Calculated properties

Task: estimate the DFT (r2SCAN) result for interstitial B in Ti2CN (I41/amd) (most stable site, B next to 1 N and 2 C and 1 Ti).
Answer: nearest B–N separation 1.53 Å, nearest B–C separation 1.61 Å, nearest B–Ti separation 1.96 Å and distance between the B atom and the closest Ti site of the perfect lattice 1.45 Å